SbAs$_{3}$Te$_{6}$ in P2$_{1}$/m
functional: r2SCAN+rVV10
particle elongation (Gibbs–Wulff construction): 1.45
flatness of the Wulff construction: 1.46
fractional area of the dominant set of symmetry-equivalent faces on the Wulff polyhedron: 31 %
weighted surface energy of the Wulff shape: 0.27 J m⁻²
energy of formation for a particle 5 nanometres in size: 0.067 eV atom⁻¹
sphericity of the Wulff shape: 0.86

calcium tantalum oxynitride in Pmc2$_{1}$
functional: r2SCAN (on a learned potential's structures, which DFT didn't relax again where its forces were small, with any size correction from that potential's own relaxations)
E$_{m}$(V_O) along the lowest-barrier path: 0.52 eV

Hf$_{2}$MnIr in Fm$\bar{3}$m
functional: GGA-PBEsol
calculated density: 15.58 g/cm^3
E$_{compound}$ − E$_{competing}$ phases: -3 meV atom⁻¹
density of states at the Fermi energy: 0.19 per eV per atom

Zn2TaN3 in Cmc21
functional: HSE06+D3
formation energy from the elements: -0.58 eV atom⁻¹

Cd$_{2}$Sn$_{2}$Sb$_{3}$As in C2
functional: HSE06 hybrid DFT
calculated E$_{g}$ (direct): 0.16 eV
calculated band-gap energy (incl. SOC): 0.00 eV

monoclinic Pt$_{3}$Si
functional: revTPSS
formation energy from the elements: -0.55 eV atom⁻¹
measured: Pt3Si (phase not stated): formation enthalpy -211 kJ/mol (298 K)

stibnite-type BiSbSe$_{3}$
functional: HSE06 hybrid DFT
calculated E$_{g}$ (direct): 1.45 eV

SrCu$_{2}$Al$_{3}$ in P6/mmm
functional: r2SCAN meta-GGA
net spin moment: 0.00 μB per atom

CsFe(SO4)2 in P-3
functional: the filling of voids (a learned potential's choice of filling)
number of Li atoms inserted per formula unit: 1

CeNiAl in P$\bar{6}$2m
functional: r2SCAN meta-GGA
current spin polarisation (positive for majority spin): 0.00 %
minimum plasma frequency over all directions: 1.50 eV
ω$_{p}$ (maximum over directions): 2.66 eV
product of bulk resistivity and electron mean free path: 30.0 10⁻¹⁶ Ω m²
minimum ρλ over the transport axes: 15.9 10⁻¹⁶ Ω m²
highest ρλ among the transport axes: 53.7 10⁻¹⁶ Ω m²

epsilon-bismuth trioxide in Pccn
functional: DD-r2SCANH with spin-orbit coupling
calculated energy band gap: 3.78 eV
measured: Bi2O3 (phase not stated): band gap 2.8 eV (300 K, direct)

Ca$_{2}$In in Pnma
functional: r2SCAN meta-GGA
formation energy from the elements: -0.47 eV atom⁻¹

HfTi$_{5}$C$_{3}$ (001) surface in C2/m
functional: r2SCAN meta-GGA
surface energy γ: 2.53 J m⁻²

Fe$_{2}$Pt in I4$_{1}$/amd
functional: r2SCAN meta-GGA
calculated density: 12.69 g/cm^3
E$_{compound}$ − E$_{competing}$ phases: 34 meV atom⁻¹
cohesion energy: 5.22 eV atom⁻¹
density of states at the Fermi energy: 0.64 per eV per atom

LiGdZn$_{2}$Ge$_{2}$ (0001) surface in P$\bar{3}$m1
functional: r2SCAN meta-GGA
E$_{vac}$ − E$_{F}$: 3.35 eV

ordered Ga$_{0.75}$Al$_{0.25}$N in Pm, zirconium-for-aluminum substitution (Zr$_\text{Al}$)
functional: a hydrogen-like model (on r2SCAN's band mass)
remark: a hydrogen-like estimate
E$_{C}$ − E$_{D}$ (HSE06): 0.04 eV
HSE06 energy separation between the deepest defect level and the nearest band edge: 0.04 eV

Ce$_{2}$Nd$_{2}$O$_{7}$ (331) surface in Fd$\bar{3}$m
functional: r2SCAN meta-GGA
surface energy γ: 0.94 J m⁻²

L12 ZrPt$_{3}$ in Pm$\bar{3}$m, neutral platinum vacancy (V$_\text{Pt}$)
functional: r2SCAN with the RPA's correction
platinum vacancy energy E$_{vac}$ with the random-phase approximation (RPA) correction: 2.53 eV

MnFe$_{6}$Ga$_{6}$ in R$\bar{3}$m
functional: r2SCAN meta-GGA
atomic volume: 13.7 A^3/atom

SmBN$_{2}$ in R$\bar{3}$c
functional: HSE06 hybrid DFT
remark: 4f levels left out
calculated E$_{g}$ (direct): 3.35 eV
calculated band-gap energy (incl. SOC): 3.29 eV

Ti2InN in P63/mmc
functional: r2SCAN meta-GGA
shear modulus G: 97 GPa
modulus of elasticity in tension: 239 GPa

Zr$_{6}$O in P222$_{1}$
functional: r2SCAN meta-GGA
bulk modulus K: 115 GPa

MgPtCd in P6$_{3}$/mmc
functional: r2SCAN meta-GGA
calculated energy band gap: 0.00 eV

Ag$_{3}$AsSe$_{4}$ in Pmn2$_{1}$
functional: HSE06 with spin-orbit coupling where it matters, at 300 K
HSE06 hole DOS mass: 3.10 mₑ

MnGe$_{15}$Te$_{8}$Se$_{8}$ in P1
functional: r2SCAN meta-GGA
calculated density: 5.65 g/cm^3
E$_{compound}$ − E$_{competing}$ phases: 75 meV atom⁻¹
cohesion energy: 3.24 eV atom⁻¹

Ba$_{24}$CoV$_{7}$O$_{40}$ in Imm2
functional: r2SCAN+U
remark: the magnetic order is undecided
net spin moment: 0.11 μB per atom

Hf15Ti16CoAl16 in P-3m1
functional: r2SCAN meta-GGA
net spin moment: 0.00 μB per atom

BaIr$_{3}$Ge$_{2}$ in P6/mmm
functional: r2SCAN meta-GGA
root-mean-square band velocity at E$_{F}$: 7.53 10⁵ m/s
a-axis plasma frequency: 2.90 eV
ω$_{p}$,b: 2.90 eV
ω$_{p}$,c: 7.75 eV

AgCd$_{2}$AlTe$_{4}$ in I$\bar{4}$2m
functional: the study of doping limits (r2SCAN+rVV10, against HSE06's band edges)
n-type doping limit below the conduction band minimum: 0.66 eV
p-type doping limit above the VBM: 0.37 eV
lesser of the p-type doping limit above E$_{V}$ and the n-type doping limit below E$_{C}$: 0.37 eV

In$_{5}$As$_{3}$S$_{3}$ in Cm, neutral sulfur vacancy (V$_\text{S}$), under sulfur-rich conditions
functional: r2SCAN meta-GGA
E$_{f}$: 2.35 eV

Zn$_{15}$PbGe$_{16}$As$_{8}$P$_{24}$ (110) surface in P1
functional: r2SCAN meta-GGA
remark: may be polar
surface energy γ: 0.77 J m⁻²

Ni$_{2}$(TeO$_{3}$)Cl$_{2}$ in P2$_{1}$/m
functional: r2SCAN+U+rVV10
formation energy from the elements: -1.13 eV atom⁻¹